Calculated properties

We ran r2SCAN on Ti12Al3Sn (Pmmm) and found that its cell volume per atom is 17.4 Å³ per atom.

When tetragonal Ga8CoY2 (P4/mmm) is calculated with r2SCAN, the perceptual lightness L* is 84, the CIE 1976 a* coordinate is 0.00, the CIELAB yellow-blue coordinate b* is 2 and the colour coordinate C* (CIELAB) is 2.

When tetragonal In4AuRh5 (P4/mmm) is calculated with r2SCAN, the reflectivity at 450 nm is 48 %, the reflectivity at 550 nm is 55 %, the reflectivity at 633 nm is 53 % and the reflectivity at 650 nm is 53 %.

We ran r2SCAN on orthorhombic Au3CuY4 (Pmm2) and found that its rigidity modulus is 14.2 GPa, its modulus of elasticity in tension is 40.3 GPa, its Poisson ratio (ν) is 0.42, its D_calc is 9.00 g/cm³, its inverse volume compressibility is 83.7 GPa and its Ranganathan–Ostoja-Starzewski anisotropy index is 27.